[r2SCAN meta-GGA] CrMoB4 in R-3m, rhombohedral: formation energy = -0.33 eV/atom
[HSE06 hybrid DFT] AuNaS2 in Pmmm, orthorhombic: volume = 23.3 Å³/atom
[r2SCAN meta-GGA] GaRbSi3As4 in Cm, monoclinic: formation energy = -0.31 eV/atom
[HSE06 hybrid DFT] Tc3Nb3Rb2Te6 in Pm, monoclinic: theoretical band gap = 0.32 eV
[r2SCAN meta-GGA] AuPd5Eu2H in Pmmm, orthorhombic: formation energy = -0.57 eV/atom
[RPBE] ZnK2F4 in Fd-3m, cubic, compare: structure: band gap in RPBE = 4.98 eV
[r2SCAN meta-GGA] ZrHfO4 in I-4m2, tetragonal: density = 6.51 g/cm³, cohesive energy = 7.63 eV/atom
[r2SCAN meta-GGA] Cr2SeS2 in P-1, triclinic: formation energy = -0.97 eV/atom
[r2SCAN+U] FeP2O4F4 in C2: net magnetic moment = 0.00 μB/atom
[r2SCAN meta-GGA] V3SiB4 in R-3m, rhombohedral: net magnetic moment = 0.27 μB/atom
[r2SCAN meta-GGA] MnCuP in P-62m: largest atomic moment = 3.97 μB, size of the spin polarisation at Fermi level = 28 %
[r2SCAN meta-GGA] VSb2 in I4/mcm, tetragonal: density = 7.62 g/cm³, cohesive energy = 3.34 eV/atom, states at Fermi level = 0.456 per eV per atom
[r2SCAN+rVV10] BeCa2N2 in Ibam, orthorhombic: volume = 12.1 Å³/atom
[HSE06 hybrid DFT] kuznetsovite (Hg3AsO4Cl): theoretical band gap = 3.34 eV
[r2SCAN0] CoNiLiF6 in P42nm, tetragonal: band gap by r2SCAN0 = 4.31 eV
[DFT (PBE)] Ca2LaPt in Pnma: density = 5.43 g/cm³, energy above competing phases = 33 meV/atom, cohesive energy = 3.99 eV/atom, states at Fermi level = 1.23 per eV per atom
[r2SCAN meta-GGA] Ni3Ge2P in Cmcm, orthorhombic: formation energy = -0.33 eV/atom
[PET-OMAD, quasi-harmonic to first order (on a structure that the potential relaxed and DFT didn't)] Ta2Hf2Ba3O12 in P-4m2, tetragonal: mean linear thermal expansion at 300 K by a learned potential = 5.1 10⁻⁶/K, mean linear thermal expansion from 300 to 1000 K by a learned potential = 6.1 10⁻⁶/K, mean Grüneisen parameter at 300 K by a learned potential = 1.13, thermal expansion along a at 300 K by a learned potential = 4.4 10⁻⁶/K, thermal expansion along b at 300 K by a learned potential = 4.4 10⁻⁶/K, thermal expansion along c at 300 K by a learned potential = 6.5 10⁻⁶/K
[DD-r2SCANH with spin-orbit coupling] La2CeO5 in C2/c: excess of the least direct gap over the band gap by DD-r2SCANH = 0.03 eV
[r2SCAN+D3] Ta3SI7 in P3m1, trigonal: density = 7.22 g/cm³, energy above competing phases = -11 meV/atom
[r2SCAN+rVV10] double perovskite WMnBa2O6: density = 7.41 g/cm³, energy above competing phases = -64 meV/atom, cohesive energy = 6.20 eV/atom
[r2SCAN+U] FeSb2O6 in P42/mnm, tetragonal: formation energy = -1.68 eV/atom
[DFT (PBE)] W6AlGe in Pm-3: net magnetic moment = 0.00 μB/atom
[HSE06 hybrid DFT] α-Sr3(PO4)2 in R-3m: net magnetic moment = 0.00 μB/atom
[DFT (PBEsol)] V5KSe8 in C2/m, monoclinic: net magnetic moment = 0.00 μB/atom
[r2SCAN meta-GGA] LuAsTe in P4/nmm, tetragonal: shear modulus = 33 GPa, Young's modulus = 84 GPa
[r2SCAN meta-GGA] Ac6AgIn2 in P-62m: density = 8.29 g/cm³, cohesive energy = 3.52 eV/atom
[r2SCAN meta-GGA] WO3 in Pnma, orthorhombic: density = 7.44 g/cm³, energy above competing phases = 80 meV/atom, cohesive energy = 6.36 eV/atom; vs lab value: WO3 (P21/c): density = 7.3 g/cm³, cohesive energy = 2439.8 kJ/mol (enthalpy of atomisation at 298.15 K)
[DFT (PBEsol)] LaYbAlO4 in I4mm: energy to lift an f electron into the empty bands, in the Hubbard-I limit = 2.0 eV
[r2SCAN meta-GGA] Y2Th5O13 in P1: net magnetic moment = 0.00 μB/atom
[r2SCANh] tetragonal Na3SbS4 in P-421c: theoretical band gap = 3.15 eV
[r2SCAN+rVV10] AuRbS in Pnma, orthorhombic: net magnetic moment = 0.00 μB/atom